Simulation summary

When an O atom (bonded to 4 Ga; 2.68 Å from the defect) at interstitial H (charge -1; as H on metal; nearest metals Ga at 1.6 Å, Ga at 1.8 Å, Ga at 2.9 Å, Ga at 3.1 Å and In at 3.2 Å) in amorphous In-Ga oxide (In:Ga = 1:2) is calculated with LAK on r2SCAN geometries (remark: such values missed their lab check; a learned potential made the glass; usually not the lowest form at this charge; includes a lasting rearrangement of the glass), the ¹⁷O NMR quadrupolar coupling parameter C_Q is -2.39 MHz.

When Mo on In's site in InAlP2 in P-4m2 is calculated with r2SCAN (remark: this charge state isn't settled), the nearest-neighbour distance d_NN of Mo (neighbour: P), charge 0 is 2.43 Å, the Mo dopant offset from the lattice site at q = 0 is 0.03 Å, the nearest-neighbour distance d_NN of Mo (neighbour: P), charge -1 is 2.37 Å and the Mo dopant offset from the lattice site at q = -1 is 0.01 Å.

When substitutional As on the Si site next to substitutional vanadium on the Si site in 4H-SiC (4H polytype, Si(h) and Si(k) sites, q = +1, S = 1/2, symmetry ~Cs) is calculated with HSE06, the sum of As atomic spin populations is 0.01 electrons, the sum of C atomic spin populations is -0.07 electrons, the sum of Si atomic spin populations is 0.05 electrons and the sum of V atomic spin populations is 1.01 electrons.

We ran HISS on near-interfacial H_i defect in an a-Al₂O₃/a-Si₃N₄ stack (depth of 0.5 Å in amorphous Al₂O₃ from interface 2, 1 O neighbor(s) in charge state +1, 2 Al neighbor(s) in charge state -1) (remark: one site in one model; shallow levels aren't counted; its depth differs with its charge) and found that its stable charge state at the VBM of amorphous Si₃N₄ is 1 e and its q at E_F = E_CBM of amorphous Si₃N₄ is -1 e.

We ran HSE06-D3(BJ)//r2SCAN+rVV10 with a ωB97M-V cluster correction on the reaction Y-O-H* + SiMe3(NMe2) → Y-O-SiMe3* + HNMe2 (next cycle's ligand exchange; following O-H* + YCp3 → O-Y(C5H5)2* + CpH and then O-Y(C5H5)2* + H2O → O-Y(C5H5)(OH)* + CpH and then O-Y(C5H5)(OH)* + H2O → O-Y(OH)2* + CpH; the grafted Y is bonded to three O and one OH of the surface) on (101)-oriented alpha-cristobalite SiO₂ with a silanol number of 4.9 OH/nm2 (all single silanols) (1.63 nm² supercell) (remark: not checked against measurements; a surface group had already gained or lost an atom, unlike in the equation; the reference surface relaxed to a lower form; the starting fragment isn't quite the equation's) and found that its energy change on reactant adsorption (adsorbed minus separated) is -0.78 eV, its reaction energy after byproduct desorption, relative to the separated reactants is -0.97 eV, its E(adsorbed products before desorption) − E(separated reactants) is -1.31 eV and its desorption energy of the gaseous byproduct is 0.35 eV.

When the Pd(111) surface carrying 15.3 adsorbed bromine atoms per nm², with no termination before adsorption (0.79 nm² surface cell) is calculated with rev-vdW-DF2//r2SCAN+rVV10 (remark: a rebuilt layer, which a real surface needn't reach; its electronic state is in doubt; r2SCAN+rVV10 missed its lab check on level shifts; r2SCAN+rVV10's magnetism here may be an artefact), the work function (WF) is 5.60 eV and the change in surface work function compared with the surface before modification is 0.10 eV.

When an Al–Zr defect pair (Al(Sc)–Zr(Sc)) in C-type Sc₂O₃ (minimum-energy configuration at every charge state) is calculated with HSE06 (remark: the supercell may bias an open shell's anisotropy; not checked against measurements), the ΔE_f (q = 0) at a hydrostatic volume change ΔV/V_0 = -1.5% is -92 meV, the ΔE_f (q = 0) at a hydrostatic volume change ΔV/V_0 = +1.5% is 87 meV, the E_f(ε) − E_f(0) for charge state q = 0, biaxial strain ε = -2% in the (001) plane, most favorable orientation is -145 meV, the E_f(ε) − E_f(0) for charge state q = 0, biaxial strain ε = +2% in the (001) plane, most favorable orientation is 121 meV, the change in defect formation energy at -1% strain under uniaxial stress along [110] for charge state 0, most favorable orientation is -38 meV and the change in defect formation energy at +1% strain under uniaxial stress along [110] for charge state 0, most favorable orientation is 13 meV.

When cleavage of Al(C₂H₅)F* into Al(C₂H₅)* + F* on a D0₂₃ ZrAl₃(110) slab terminated by Al is calculated with optB88-vdW//rev-vdW-DF2 (remark: this method puts whole depositions too far uphill), the reaction energy for separately adsorbed reactants and products is 0.20 eV.

We ran HSE06 + one-dimensional multiphonon theory on a vacancy–H defect pair (V(In)–Hᵢ) in InGaZnO₄ in P2/m (ordered-cation cell, In site, coordination number 6 (O), d_avg = 2.19 Å, M = 2 μB (q = +2), M = 1 μB (q = +1)) (remark: the same atoms are lower as another defect; one vibration describes it poorly; other routes probably dominate; such values missed their lab check badly, and real capture can be far faster) and found that its direct multiphonon hole capture cross-section at 300 K, charge state +1 is 3.2e-23 cm², its direct multiphonon hole capture cross-section at 450 K, charge state +1 is 5e-22 cm², its hole capture coefficient C_p at 300 K by direct multiphonon capture, initial charge state +1 is 2.6e-16 cm³/s and its activation energy of the hole capture cross section near 300 K for charge state +1 is 0.20 eV.

We ran ωB97M-V with measured sublimation enthalpies and rev-vdW-DF2's formation energy of the solid on the reaction Ni(CH2CHCH2)Cp(g) + 4 SiH2I2(g) → NiSi2(s) + CpH(g) + 2 SiI4(g) + 3/2 C2H2(g) + 9/2 H2(g) (remark: this method missed its lab check) and found that its ΔH(298 K) of reaction is 0.73 eV.

We ran HSE06 on r2SCAN geometries on an O atom (bonded to 4 In; 2.71 Å from the defect) at an O vacancy holding one H (charge -1; as H on metal; the missing O was bonded to 4 In; nearest metals In at 1.8 Å, In at 2.1 Å, In at 2.5 Å, In at 2.5 Å and Ga at 3.4 Å) in amorphous In-Ga-Zn oxide (In:Ga:Zn = 4:1:1) (remark: such values missed their lab check; a learned potential made the glass; it may ionize in a larger cell; metals trap two of the electrons, and in HSE06 such forms are almost never as stable as charge +1; the sign means little, as η is near 1) and found that its ¹⁷O NMR quadrupolar coupling parameter C_Q is -2.66 MHz.

When an O atom (bonded to 2 In and 2 Zn at 2.01 to 2.16 Å) in amorphous oxide of In and Zn in the atomic ratio 1:3 (quenched, defect-free, sample ID 7) is calculated with r2SCAN (remark: such values missed their lab check; a learned potential made the glass), the ¹⁷O NMR quadrupolar coupling parameter C_Q is -3.52 MHz and the electric-field-gradient (EFG) asymmetry η is 0.36.

When HfO₂ (polar orthorhombic, No. 29) doped with Al on 3.12% of cation sites and H on 1.56% of anion sites (cell relaxed to zero stress, single Hf₃₁AlO₆₃H SQS, all units switched together via the tetragonal structure) is calculated with r2SCAN+rVV10 (remark: this method missed its lab check; the tetragonal structure is distorted; real films switch at far lower fields), the intrinsic E_c from the steepest slope of the path (forward) is 19.5 MV/cm and the intrinsic coercive field from the maximum slope of the switching path, backward is 17.0 MV/cm.

We ran PBE0-D3(BJ)//ωB97X-D3(BJ) on the gas-phase insertion Mo((CH3)3CN)2Cl2 + SiH2 → Mo((CH3)3CN)2(SiH2Cl)Cl (remark: the same calculation in ωB97M-V missed its lab check on transition metals' reaction enthalpies) and found that its enthalpy of reaction at 298 K is -243.0 kJ mol⁻¹.

When a surface Zn atom (bonded to 5 O, and to Cl of the adsorbate; 1.0 Å below the adsorbate-free surface's top heavy atom) beside intact adsorbed BCl3 on (0001)-oriented wurtzite-phase ZnO, surface-hydroxylated to 5.6 bridging OH groups/nm² (coverage 0.92 × 10¹⁴ cm⁻²) is calculated with HSE06 ΔSCF on r2SCAN+rVV10 geometries (remark: its lab check passed, but had no case like this; the slab has an unscreened polarization field; the slab's own field lowers the top's lines by roughly 0.2 eV against the substrate's; at best metastable, as a reacted form is lower; a bond of the surface opens), the Zn 2p3/2 relative binding energy (substrate line set to zero) is 0.02 eV.

We ran HSE06 on C on Si's site near the interface of SiO2 on the polar faces of 4H-SiC (model 3) (1.6 Å into the 4H-SiC from interface 2, the C face, (000-1), of 4H-SiC against SiO2, at a site bonded to 4 C) (remark: one site in one model) and found that its net spin polarization N↑ − N↓ in charge state 0 is 0.00 μB, its d(C–C), shortest bond of the C atom, q = 0 is 1.565 Å and its net atomic charge on the C atom from IAO population analysis, charge state 0 is 0.03 e.